Simulation summary

## PbGe3STe3 [Cm, monoclinic]
r²SCAN results
remark: doubtful: it relaxed to a cell whose proportions differ from the given one's by over 8%
volume per atom: 28.3 Å^3/atom

## AgCuCo8Ru6 [P1, triclinic]
PET-OMat-S (machine-learned potential) results
VRH shear modulus G: 88.35 GPa
polycrystalline Young's modulus (Hill): 230.1 GPa
maximum zone-centre vibrational frequency of the computational cell: 279.0 cm^-1
alloy formation enthalpy from the Cm parent compounds Ru3Co4Ag and Ru3Co4Cu: 3.070 meV per atom
VRH Poisson's ratio: 0.302
polycrystalline longitudinal elastic wave velocity vl: 5.497 km s⁻¹

## SnTaK2O6 [Fm-3m, cubic], neutral vacant potassium site, 30-atom host supercell
r²SCAN results
DOS near EF (about ±0.4 eV): 0.584 states/eV per atom

## Al3CuIr2Hf3 [P31m, trigonal], platinum on the iridium site, substituted fraction x = 1/6
PET-MAD-S 1.6 (machine-learned potential) results
energy of substitution: -0.22 eV

## IrLa2Ge3 [P6/mmm, hexagonal], copper on the iridium site, substituted fraction x = 1/4
r2SCAN+D3(BJ)+SOC results
energy of substitution: 0.69 eV

## Sb2AsS2 [C2/m, monoclinic], two-dimensional structure, number of layers: 1
rVV10 results
energy of cleavage: 0.57 J/m2

## Cu2Pt3W [P4/mmm, tetragonal], (101)-oriented surface, 5.4-Å-thick slab
r²SCAN results
surface energy per unit area: 1.97 J/m2

## In2Si2O7 [Fd-3m], Cd substituting for Si, 1 in 8
GGA-PBEsol results
net spin magnetization integrated over the cell: 2 μB
maximum atom-resolved spin moment: 0.201 μB

## LaCa4 [R-3m, rhombohedral], (11-20)-oriented surface, 3.8-Å-thick slab
r2SCAN+SOC results
DOS near EF (about ±0.2 eV): 1.719 states/eV per atom

## GaCo2Ir [F-43m, cubic], (110)-oriented surface, 6.2-Å-thick slab
r2SCAN+rVV10 results
magnetic moment: 1.06 Bohr magnetons per atom

## SrLa2Bi9 [P4/mmm], Mg substituting for Bi (site 2 of 4), 1 in 18
PET-OMAD-S (machine-learned potential) results
energy of substitution: -0.51 eV

## Ga2La5 [C2/c, monoclinic], (001)-oriented surface, 8.7-Å-thick slab
PET-OMAD-S (machine-learned potential) results
remark: doubtful: the cells may differ in a second way, such as a distortion that only some of them made, so their differences needn't come from the stated change
surface energy per unit area: 0.73 J/m2

## Ni7TaAs2 [I4/mmm, tetragonal], (100)-oriented surface, 7.3-Å-thick slab
HSE results
WF: 4.50 eV

## AlAg4Au [Cmmm, orthorhombic], (010)-oriented surface, 6.3-Å-thick slab
EAM (force field) results
remark: doubtful
surface energy per unit area: 0.87 J/m2

## ZnNiPt2 [I4/mmm, tetragonal]
GGA-PBEsol results
remark: without LO-TO splitting
top zone-centre optical mode: 229 cm^-1

## GaNiSc2, (110) surface slab, ~9 Å thick, indexed on the ordered crystal's axes, outermost Ni replaced by Pd
HSE results
WF: 3.78 eV